First-principles data

crystal, symmetry, case, method, remark, "near-Fermi-level density of states (DOS, window half-width ≈ 0.4 eV) [states/eV per atom]"
orthorhombic ScTiN2, Pmmn, -, SCAN, -, 0.293
IrCuAl4, I422, -, GGA-PBEsol, -, 0.404
Si5C, I-4m2, -, GFN1-xTB (tight binding), -, 0.085
CrB-type calcium monosilicide, -, "point defect Sb_Si, dopant: Sb, 25%", GGA-PBEsol, "doubtful: the average over energy may be far from the value at the Fermi level itself, and can even change the other way", 0.475